Computed values

Compound & Space group & Theory & Result \\
\hline
Sr2Mg4Zn3Ga & P-4m2 & r²SCAN & interband contribution to ε$_{2}$ at 3 eV 7.3; interband contribution to ε$_{2}$ at 5 eV 2.9 \\
Sc6PdC4 & Cmcm & r²SCAN & interband contribution to ε$_{2}$ at 0.5 eV 6.4; interband contribution to ε$_{2}$ at 0.75 eV 16; interband contribution to ε$_{2}$ at 1 eV 19; interband contribution to ε$_{2}$ at 1.25 eV 18; interband contribution to ε$_{2}$ at 1.5 eV 16; interband contribution to ε$_{2}$ at 2 eV 18 \\
Hf4SbAs2P & P-6m2 & r²SCAN & interband contribution to ε$_{2}$ at 0.5 eV 61; interband contribution to ε$_{2}$ at 0.75 eV 44; interband contribution to ε$_{2}$ at 1 eV 38; interband contribution to ε$_{2}$ at 1.25 eV 33; interband contribution to ε$_{2}$ at 1.5 eV 29; interband contribution to ε$_{2}$ at 2 eV 18 \\
Sc$_{3}$Rh$_{2}$PtGa$_{3}$ & P-62m, no. 189 & r²SCAN & interband contribution to ε$_{2}$ at 3 eV 16; interband contribution to ε$_{2}$ at 5 eV 8.3 \\
Heusler Ru2TiAl & Fm-3m & r²SCAN & interband contribution to ε$_{2}$ at 0.5 eV 38; interband contribution to ε$_{2}$ at 0.75 eV 6.4; interband contribution to ε$_{2}$ at 1 eV 20; interband contribution to ε$_{2}$ at 1.25 eV 11; interband contribution to ε$_{2}$ at 1.5 eV 5.2; interband contribution to ε$_{2}$ at 2 eV 18 \\
Sr$_{2}$LaY & P4mm, no. 99 & r²SCAN & interband contribution to ε$_{2}$ at 0.5 eV 51; interband contribution to ε$_{2}$ at 0.75 eV 42; interband contribution to ε$_{2}$ at 1 eV 34; interband contribution to ε$_{2}$ at 1.25 eV 27; interband contribution to ε$_{2}$ at 1.5 eV 20; interband contribution to ε$_{2}$ at 2 eV 14 \\
Sc$_{2}$ZrPd$_{5}$ & Pbam, no. 55 & r²SCAN & interband contribution to ε$_{2}$ at 0.5 eV 82; interband contribution to ε$_{2}$ at 0.75 eV 45; interband contribution to ε$_{2}$ at 1 eV 31; interband contribution to ε$_{2}$ at 1.25 eV 25; interband contribution to ε$_{2}$ at 1.5 eV 21; interband contribution to ε$_{2}$ at 2 eV 16 \\
Sr$_{2}$Zn$_{2}$Ge & C2/m, no. 12 & r²SCAN & interband contribution to ε$_{2}$ at 0.5 eV 36; interband contribution to ε$_{2}$ at 0.75 eV 22; interband contribution to ε$_{2}$ at 1 eV 17; interband contribution to ε$_{2}$ at 1.25 eV 21; interband contribution to ε$_{2}$ at 1.5 eV 20; interband contribution to ε$_{2}$ at 2 eV 14 \\